Simulation summary

1. Br-adsorbed Si(111) (θ = 5.2 Br/nm², clean starting surface: 2×2 with adatoms and rest atoms), reaction 1/2 Br2(g) → Br(surface), 1.53 nm^2 surface supercell: RPBE//r2SCAN+rVV10 (remark: r2SCAN+rVV10 missed its lab check on metals; a rebuilt layer, which a real surface needn't reach) mean ΔE_rxn from zero up to this coverage -1.88 eV, ΔEr averaged over the coverage interval starting at 3.9 nm⁻² and ending at this coverage -1.53 eV
2. initially bare Ir(111), after adsorbing 1.3 O per nm², reaction O(g) → O(surface), 0.76 nm² cell: rev-vdW-DF2//r2SCAN+rVV10 (remark: r2SCAN+rVV10 missed its lab check) mean ΔE_rxn from zero up to this coverage -5.01 eV